According to r²SCAN, orthorhombic CaAgPO₄ (space group Cmcm, orthorhombic) has a dNN(P–O) of 1.53 Å, a dNN(Ca–O) of 2.31 Å and a dNN(Ag–O) of 2.34 Å.

According to r²SCAN, rhombohedral La₂OSeF₂ (space group R3̄m, rhombohedral) has a dNN(La–O) of 2.37 Å, a dNN(La–F) of 2.41 Å and a dNN(La–Se) of 3.15 Å.